Within SevenNet-l3i5+D3(BJ) (machine-learned potential), CdAs<sub>2</sub> (space group I4<sub>1</sub>22, no. 98) (under biaxial strain of -1% in the (110) plane) is found to have a strain energy of 1.164 meV/atom and a half-trace of the in-plane stress tensor (compression negative) of -0.768 GPa.

Within PET-OMat-S (machine-learned potential), Fe<sub>5</sub>Co<sub>2</sub>Ni (space group I4/mmm, no. 139) (under biaxial strain of +2% in the (001) plane) is found to have a strain energy of 4.835 meV/atom and a half-trace of the in-plane stress tensor (compression negative) of 3.486 GPa.